Ni at the Σ5 (210)[001] symmetric tilt grain boundary in fcc Rh, on Rh sites, solute coverage 3.1 atoms/nm² by PBEsol (remark: the functionals differ on the solute's moment) -> Ni impurity moment 0.00 μB